First-principles data

When CaGa2As2O7 (space group R32, no. 155) is calculated with SOGGA11, the average high-frequency dielectric constant is 3.038 and the directionally averaged long-wavelength refractive index is 1.743.
We ran GGA-PBEsol on scheelite-type YAsO4 (space group I41/a) and found that its average high-frequency dielectric constant is 4.080, its directionally averaged long-wavelength refractive index is 2.020 and its birefringence (ne − no) is -0.043.
We ran GGA-PBEsol on Cs2HfBr4ClI (space group I4mm, no. 107) and found that its average high-frequency dielectric constant is 3.542, its directionally averaged long-wavelength refractive index is 1.882 and its birefringence (ne − no) is 0.009.
When LuSc3C2F4 (space group Cm, no. 8) is calculated with GGA-PBEsol (remark: doubtful), the average high-frequency dielectric constant is 7.397 and the directionally averaged long-wavelength refractive index is 2.720.
We ran AK13 on Li2SiTeSe2 (space group Cmc21, no. 36) and found that its average high-frequency dielectric constant is 4.572 and its directionally averaged long-wavelength refractive index is 2.138.
When Rb2ZrBrCl5 (space group I4mm, no. 107) is calculated with GGA-PBEsol, the average high-frequency dielectric constant is 3.166, the directionally averaged long-wavelength refractive index is 1.779 and the birefringence (ne − no) is 0.027.
When Y2SSeH2 (space group P-3m1, no. 164) is calculated with SG4, the average high-frequency dielectric constant is 8.441 and the directionally averaged long-wavelength refractive index is 2.905.
When ThZr2O6 (space group C2/m, no. 12) is calculated with GGA-PBEsol, the average high-frequency dielectric constant is 4.529 and the directionally averaged long-wavelength refractive index is 2.128.
We ran GGA-PBEsol on PdPtF8 (space group Imm2, no. 44) (remark: doubtful) and found that its average high-frequency dielectric constant is 6.477 and its directionally averaged long-wavelength refractive index is 2.545.
When Ca4MgCdP2As2 (space group Cm, no. 8) is calculated with GGA-PBEsol, the average high-frequency dielectric constant is 9.559 and the directionally averaged long-wavelength refractive index is 3.092.
When MgGaAlO4 (space group Imma, no. 74) is calculated with AK13, the average high-frequency dielectric constant is 2.949 and the directionally averaged long-wavelength refractive index is 1.717.
When H4Hg2N2BrCl (space group Pmm2, no. 25) is calculated with SG4, the average high-frequency dielectric constant is 3.978 and the directionally averaged long-wavelength refractive index is 1.994.
When ordered Sn1.5Si1.5N4 (space group Imm2, no. 44) is calculated with HLE16, the average high-frequency dielectric constant is 5.914 and the directionally averaged long-wavelength refractive index is 2.432.
When In2TaNbO8 (space group P2) is calculated with GGA-PBEsol, the average high-frequency dielectric constant is 5.115 and the directionally averaged long-wavelength refractive index is 2.262.
When Yb4H4Br3Cl (space group I4mm) is calculated with GGA-PBEsol (remark: doubtful), the average high-frequency dielectric constant is 7.063 and the directionally averaged long-wavelength refractive index is 2.658.
When MgIn2S2Te2 (space group C2, no. 5) is calculated with GGA-PBEsol (remark: doubtful), the average high-frequency dielectric constant is 7.553 and the directionally averaged long-wavelength refractive index is 2.748.
When Cs2K2CdP2 (space group R-3m, no. 166) is calculated with GGA-PBEsol (remark: doubtful), the average high-frequency dielectric constant is 5.200 and the directionally averaged long-wavelength refractive index is 2.280.
When Cd4Zn4S3Se5 (space group P3m1, no. 156) is calculated with r²SCAN (remark: doubtful), the average high-frequency dielectric constant is 6.039 and the directionally averaged long-wavelength refractive index is 2.458.
When MgAs2O6 (space group P-31m, no. 162) is calculated with PBEsol+D3(BJ), the average high-frequency dielectric constant is 3.604, the directionally averaged long-wavelength refractive index is 1.898 and the birefringence (ne − no) is -0.216.
When ScInAl2N4 (space group R-3m) is calculated with GGA-PBEsol, the average high-frequency dielectric constant is 7.717 and the directionally averaged long-wavelength refractive index is 2.778.
When ZnAl2SeTe3 (space group P1, no. 1) is calculated with r2SCAN+D4, the average high-frequency dielectric constant is 6.957 and the directionally averaged long-wavelength refractive index is 2.638.
We ran GGA-PBEsol on Pb2GeO4 (space group Fddd, no. 70) and found that its average high-frequency dielectric constant is 5.691 and its directionally averaged long-wavelength refractive index is 2.385.
We ran GGA-PBEsol on BaMg2P2O8 (space group R-3, no. 148) and found that its average high-frequency dielectric constant is 2.936 and its directionally averaged long-wavelength refractive index is 1.714.
When CdHgZn2Te4 (space group P-4m2, no. 115) is calculated with r2SCAN+D3(BJ)-ATM (remark: doubtful), the average high-frequency dielectric constant is 8.883 and the directionally averaged long-wavelength refractive index is 2.981.